Calculated properties

Crystal	Space group	Theory	Distance to the next valence band [eV]
C10H7Br3N2O	P-1	r2SCAN+rVV10	0.04
C13H15AlN2	P-1	r2SCAN+rVV10	0.22
α-V2Zn2O7	-	DFT (r2SCAN)	0.22
sodium magnesium fluoride Na2MgF4	Pbam	DFT (r2SCAN)	0.00
TlSbF6	R-3m	DFT (r2SCAN)	1.45
Li3TeI	P21/m	r2SCAN+rVV10	0.00
Re3S4Cl	P21/c	DFT (r2SCAN)	0.00
maghrebite (MgAl2(AsO4)2(OH)2·8H2O)	-	DFT (r2SCAN)	0.15